Task: estimate the r²SCAN+rVV10 result for a cluster of 5 Zn atoms on pristine, unpassivated wurtzite ZnO(10-10) (lowest-energy structure found, unreacted with the surface) (remark: this method missed its lab check).
Answer: average adatom–adatom binding energy per atom of the cluster, isolated-adatom reference (positive = attractive) 0.12 eV, energy to remove one atom from the cluster as an isolated adatom 0.34 eV, energy per metal atom referenced to the bulk phase of the metal 0.47 eV, mean adsorption energy per atom relative to free atoms (positive = exothermic) 1.21 eV and splitting energy into 3-atom + 2-atom adsorbed clusters 0.90 eV

Q: What does r²SCAN+rVV10 give for Bi_4 cluster on clean Si-Co-Si-trilayer-terminated CoSi2(111) (lowest-energy structure found, unreacted with the surface) (remark: this method missed its lab check; a larger cell may hold a lower, longer shape)?
A: The average adatom–adatom binding energy per atom of the cluster, isolated-adatom reference (positive = attractive) is -0.33 eV, the energy to remove one atom from the cluster as an isolated adatom is -0.60 eV, the mean adsorption energy per atom relative to free atoms (positive = exothermic) is 3.47 eV and the splitting energy into 2-atom + 2-atom adsorbed clusters is 0.06 eV.

Task: estimate the DFT-PBEsol result for a 4-atom Re cluster on Ti(0001) (lowest form found, unreacted with the surface) (remark: the same calculation in r2SCAN+rVV10 missed its lab check; includes a change of the slab's own moment; the program warned about an electronic state; the slab's magnetism may be an artefact).
Answer: average adatom–adatom binding energy per atom of the cluster, isolated-adatom reference (positive = attractive) 0.32 eV and energy to remove one atom from the cluster as an isolated adatom 0.58 eV

Task: estimate the r²SCAN+rVV10 result for 2-atom antimony cluster on the (111) surface of platinum (lowest-energy structure found, unreacted with the surface) (remark: this method missed its lab check; the program warned about an electronic state).
Answer: average adatom–adatom binding energy per atom of the cluster, isolated-adatom reference (positive = attractive) -0.26 eV, energy to remove one atom from the cluster as an isolated adatom -0.52 eV and mean adsorption energy per atom relative to free atoms (positive = exothermic) 4.78 eV

Q: What does r²SCAN+rVV10 give for a 5-atom Mg cluster on bare Ge(100), with buckled dimers (p(2×2)) (lowest form found, unreacted with the surface) (remark: this method missed its lab check; an atom lies within the surface; a larger cell may hold a lower, longer shape; the flat form isn't level)?
A: The average adatom–adatom binding energy per atom of the cluster, isolated-adatom reference (positive = attractive) is 0.17 eV, the energy per metal atom referenced to the bulk phase of the metal is -0.28 eV, the mean adsorption energy per atom relative to free atoms (positive = exothermic) is 2.10 eV and the splitting energy into 3-atom + 2-atom adsorbed clusters is 0.50 eV.

Q: What does r²SCAN+rVV10 give for a 3-atom Mg cluster on bare TiN(100) (lowest form found, unreacted with the surface) (remark: this method missed its lab check)?
A: The average adatom–adatom binding energy per atom of the cluster, isolated-adatom reference (positive = attractive) is 0.46 eV, the energy to remove one atom from the cluster as an isolated adatom is 0.78 eV, the energy per metal atom referenced to the bulk phase of the metal is 0.53 eV and the mean adsorption energy per atom relative to free atoms (positive = exothermic) is 1.29 eV.

Q: What does DFT-PBEsol give for 3-atom magnesium cluster on the (100) surface of copper (lowest-energy structure found, unreacted with the surface) (remark: the same calculation in r2SCAN+rVV10 missed its lab check; a much lower form may have been missed; the program warned about an electronic state)?
A: The average adatom–adatom binding energy per atom of the cluster, isolated-adatom reference (positive = attractive) is 0.06 eV, the energy to remove one atom from the cluster as an isolated adatom is 0.06 eV, the energy per metal atom referenced to the bulk phase of the metal is -0.31 eV and the mean adsorption energy per atom relative to free atoms (positive = exothermic) is 2.03 eV.

Q: What does DFT-PBEsol give for a cluster of 3 palladium atoms on an octahedrally coordinated (1T) PtSe2 monolayer (lowest-energy structure found, unreacted with the surface) (remark: the same calculation in r2SCAN+rVV10 missed its lab check; a much lower form may have been missed; rests on an intact structure that is metastable against reacting with the surface; the heaped form may be barely stable, or a saddle)?
A: The average adatom–adatom binding energy per atom of the cluster, isolated-adatom reference (positive = attractive) is 0.24 eV, the energy to remove one atom from the cluster as an isolated adatom is 0.53 eV, the energy per metal atom referenced to the bulk phase of the metal is 1.36 eV and the mean adsorption energy per atom relative to free atoms (positive = exothermic) is 3.08 eV.

Task: estimate the r²SCAN+rVV10 result for Nb2 cluster adsorbed on clean TiC(100) (lowest-energy structure found, unreacted with the surface) (remark: this method missed its lab check).
Answer: average adatom–adatom binding energy per atom of the cluster, isolated-adatom reference (positive = attractive) 0.38 eV, energy to remove one atom from the cluster as an isolated adatom 0.76 eV, energy per metal atom referenced to the bulk phase of the metal 1.84 eV and mean adsorption energy per atom relative to free atoms (positive = exothermic) 4.92 eV

Q: What does rev-vdW-DF2 give for Mg_2 on a bare (110)-oriented rutile TiO2 substrate (lowest-energy structure found, unreacted with the surface) (remark: the same calculation in r2SCAN+rVV10 missed its lab check; depends on the slab's thickness)?
A: The average adatom–adatom binding energy per atom of the cluster, isolated-adatom reference (positive = attractive) is 0.05 eV, the energy to remove one atom from the cluster as an isolated adatom is 0.09 eV, the energy per metal atom referenced to the bulk phase of the metal is -0.85 eV and the mean adsorption energy per atom relative to free atoms (positive = exothermic) is 2.22 eV.

Q: What does r²SCAN+rVV10 give for a 6-atom Fe cluster on bare β-Si3N4(0001) (lowest-energy structure found, unreacted with the surface) (remark: this method missed its lab check; its magnetic state differs between methods; the surface is metastable, as it has a lower form; the flat form isn't level)?
A: The average adatom–adatom binding energy per atom of the cluster, isolated-adatom reference (positive = attractive) is -0.37 eV, the energy per metal atom referenced to the bulk phase of the metal is 0.42 eV, the mean adsorption energy per atom relative to free atoms (positive = exothermic) is 4.46 eV, the splitting energy into 4-atom + 2-atom adsorbed clusters is -0.99 eV and the splitting energy into 3-atom + 3-atom adsorbed clusters is -1.37 eV.

Q: What does r²SCAN+rVV10 give for a 4-atom palladium nucleus on the surface of monolayer MoTe2 (lowest-energy structure found, unreacted with the surface) (remark: this method missed its lab check; rests on an intact structure that is metastable against reacting with the surface)?
A: The average adatom–adatom binding energy per atom of the cluster, isolated-adatom reference (positive = attractive) is 0.16 eV, the energy to remove one atom from the cluster as an isolated adatom is 0.30 eV, the mean adsorption energy per atom relative to free atoms (positive = exothermic) is 3.02 eV and the splitting energy into 2-atom + 2-atom adsorbed clusters is 1.00 eV.